Computed values

When the transition state of the gas-phase silylation In(CH3)3 + SiH4 → In(SiH3)(CH3)2 + CH4 (singlet path) is calculated with ωB97X-D3(BJ), the forming H–C bond length is 1.56 Å and the Mayer bond order of the forming H-C bond is 0.35.

We ran ωB97M-V//ωB97X-D3(BJ) on the gas-phase dissociation AsH(vinyl)⁻ → As(vinyl) + H⁻ (remark: not checked against measurements) and found that its ΔE of dissociation at 0 K is 3.37 eV.

When the gas-phase dissociative ionization e⁻ + AlMe2(OH) → AlMe(OH) + CH3⁺ + 2 e⁻ is calculated with r2SCAN-D4//ωB97X-D3(BJ) (remark: not checked against measurements), the E_th (thermochemical, 0 K) is 13.39 eV.

When the oxidative attack of H2O2 on the Ge–Si bond of the GeH(OH)2–SiH3 cluster model of SiGe in water (stepwise oxidative pathway, 1 M etchant, 3 added explicit waters) is calculated with PBE0-D3(BJ)/SMD//B3LYP-D4 (remark: this method missed its lab check; no saddle was found, so a constrained structure stands in for it), the ΔG‡ for Si-O bond formation via TS3 measured from the separated reactants at 25 °C is 55.8 kJ/mol.

We ran transition-state theory on optB88-vdW//r2SCAN+rVV10 (no better than guessing on published processes) on the initial uptake of bis(ethylcyclopentadienyl)ruthenium after the inhibitor ethanol (100 Pa; a layer with a one-molecule gap in each cell wherever it stays) on Cu2O(100) with 5.6 bridging OH per nm² (a model of copper's native oxide) versus methylated amorphous SiO2 (a model of SiOCH), with 2.8 Si-CH3 and 1.4 OH per nm² (precursor at 10 Pa) (remark: r2SCAN+rVV10 missed its lab check on sticking probabilities; first steps on ideal surfaces, not a film's selectivity; one patch of a glass that a learned potential made; the limits are for a further step that takes 1 s or no time; the slab may have a lower form; this approach missed its lab check on selectivity; uptake on SiOCH is rough; uptake on oxidised Cu is rough) and found that its lower limit of log10 of the uptake rate on oxidised Cu over that on SiOCH at 150 °C is -1.9 and its upper limit of lg(R_Cu,ox/R_SiOCH) at T = 150 °C is 1.8.

When the aqueous equilibrium [Ti(OH)4(H2O)2] + C7H6O3 ⇌ [Ti(C7H4O3)(OH)2(H2O)2] + 2 H2O (ligand, in any protonation state: salicylate) is calculated with r2SCAN-D4/SMD//B3LYP-D4 with 12 explicit outer waters (remark: not checked against measurements, and ωB97M-V/SMD's mean absolute error on binding constants is 1.8 log units), the log K at 25 °C is 9.0.

When the gas-phase oxidative addition Ru(Me-amd)2(CO) + H2O → RuH(Me-amd)2(OH)(CO) (Me-amd: N,N'-dimethylacetamidinate) is calculated with ωB97M-V//ωB97X-D3(BJ) (remark: this method missed its lab check on transition metals' reaction enthalpies), the enthalpy change from reactants to products at 298 K is 37.3 kJ/mol, the ΔG_rxn (100 °C, 1 bar) is 102.3 kJ/mol, the ΔG_rxn (200 °C, 1 bar) is 118.4 kJ/mol, the ΔG_rxn (300 °C, 1 bar) is 134.1 kJ/mol and the ΔG_rxn (400 °C, 1 bar) is 149.3 kJ/mol.

When the second intermediate in the aqueous cleavage of the Si-O bond of Si(OH)3-OH by HF (2 further explicit waters, etchant at 1 mol/L, associative path; at this point: adduct) is calculated with ωB97M-V/SMD//B3LYP-D4, the WBI of the Si–O bond to the leaving group is 0.38, the IAO charge on the central Si atom is 1.94 e, the IAO charge q(O) of the leaving atom is -0.71 e and the Wiberg index of the Si–F bond just formed is 0.52.

When the beryllium–gallium neutral-atom pair in isolation (lowest-energy state found, μ > 0 for Ga(δ+) polarity) is calculated with scalar-relativistic r2SCAN, the dipole at 0.1 Å internuclear separation is -0.85 D, the dipole at 0.125 Å internuclear separation is -0.61 D, the dipole at 0.15 Å internuclear separation is -0.49 D, the dipole at 0.2 Å internuclear separation is -0.58 D, the dipole at 0.25 Å internuclear separation is -0.84 D and the dipole at 0.3 Å internuclear separation is -1.11 D.

When a free-standing (-101) film of 8 cation layers cut from monoclinic (P21/c) HfO2 (at +1.5% biaxial strain, bare) is calculated with r2SCAN+rVV10 (remark: not checked against measurements; the k-mesh can miss a band edge), the E_ea relative to the bulk conduction-band edge (mean of both sides) is 1.98 eV.

When diffusion of the Al self-interstitial along the Σ5 (210)[001] symmetric tilt grain boundary in CsCl-type NiAl is calculated with r2SCAN (remark: not checked against measurements; a path might leave an antisite behind; may depend on the cell's width; the defect's lowest form includes an antisite, and might come apart), the migration barrier along the easiest direction, referenced to bulk is 0.54 eV and the migration barrier in the easiest direction minus the bulk's, plus the segregation energy is -3.37 eV.

When a free-standing (112) film of 8 cation layers cut from tetragonal (P42/nmc) Hf0.5Zr0.5O2 (indexed on a 3.6 × 3.6 × 5.2 Å cell, Hf and Zr in alternate planes, at +1.5% biaxial strain, bare) is calculated with r2SCAN+rVV10 (remark: not checked against measurements; it may have no barrier to the lower form; only metastable), the magnitude of the lateral cation–anion polar displacement at the film's mid-thickness is 0.098 Å and the absolute value of the out-of-plane polar displacement u_OOP (cations relative to anions, slab centre) is 0.000 Å.